Calculated properties

We ran PBEsol+DMFT on MoAl4 (I4/m) and found that its largest persistent d-electron local moment in the paramagnet is 0.194 μ_B, its largest instantaneous d-shell moment m_inst is 1.714 μ_B and its ratio of the quasiparticle effective mass to the band mass is 1.099. We ran PBEsol+DMFT on Fe7Al (I4/mmm) and found that its largest persistent d-electron local moment in the paramagnet is 2.210 μ_B and its largest instantaneous d-shell moment m_inst is 2.541 μ_B. We ran PBEsol+DMFT on CrAu3 (Pm-3m) (-2% biaxial strain in the (001) plane) and found that its largest persistent d-electron local moment in the paramagnet is 4.469 μ_B and its largest instantaneous d-shell moment m_inst is 4.532 μ_B. We ran PBEsol+DMFT on Be8CoIrAl2 (P-4m2) (-1% uniaxial strain along [100]) and found that its largest persistent d-electron local moment in the paramagnet is 0.000 μ_B and its largest instantaneous d-shell moment m_inst is 1.299 μ_B. We ran PBEsol+DMFT on V2AlO6 (C2/m) (on the lattice of V2InO6) and found that its largest persistent d-electron local moment in the paramagnet is 0.433 μ_B, its largest instantaneous d-shell moment m_inst is 1.506 μ_B and its ratio of the quasiparticle effective mass to the band mass is 1.679. We ran PBEsol+DMFT on Ti2CrCoPt2Al2 (Pmmm) (+1.5% uniaxial strain along [100], other dimensions held) and found that its largest persistent d-electron local moment in the paramagnet is 0.525 μ_B, its largest instantaneous d-shell moment m_inst is 1.866 μ_B and its ratio of the quasiparticle effective mass to the band mass is 1.562. We ran PBEsol+DMFT on NaCrF6 (Fm-3m) and found that its largest persistent d-electron local moment in the paramagnet is 0.988 μ_B and its largest instantaneous d-shell moment m_inst is 1.659 μ_B. When CrZr2NbN4 (C2/m) is calculated with PBEsol+DMFT, the largest persistent d-electron local moment in the paramagnet is 2.310 μ_B and the largest instantaneous d-shell moment m_inst is 2.687 μ_B. We ran PBEsol+DMFT on CaRhO6Br (P312) and found that its largest persistent d-electron local moment in the paramagnet is 0.000 μ_B and its largest instantaneous d-shell moment m_inst is 1.115 μ_B. When RbNaMnH6 (F-43m) (on the lattice of KNaMnH6) is calculated with PBEsol+DMFT, the largest persistent d-electron local moment in the paramagnet is 3.252 μ_B and the largest instantaneous d-shell moment m_inst is 3.411 μ_B. When LiVPtHg (F-43m) (on the lattice of LiVPtZn) is calculated with PBEsol+DMFT, the largest persistent d-electron local moment in the paramagnet is 0.172 μ_B and the largest instantaneous d-shell moment m_inst is 2.093 μ_B. When FeCo6Ni2 (Immm) is calculated with PBEsol+DMFT, the largest persistent d-electron local moment in the paramagnet is 1.932 μ_B and the largest instantaneous d-shell moment m_inst is 2.453 μ_B. We ran PBEsol+DMFT on Fe8Ag (I4/mmm) (-3.6% biaxial strain in the (001) plane) and found that its largest persistent d-electron local moment in the paramagnet is 1.803 μ_B and its largest instantaneous d-shell moment m_inst is 2.366 μ_B.